First-principles data

r2SCAN predicts that Ge on Mg's site in MgZn7Se8 (space group F-43m) (an ordered alloy) has a net atomic charge of Ge from Bader analysis, defect charge state +2 of 1.05 e, a net atomic charge of Ge from Bader analysis, defect charge state +1 of 0.84 e and a net atomic charge of Ge from Bader analysis, defect charge state 0 of 0.73 e.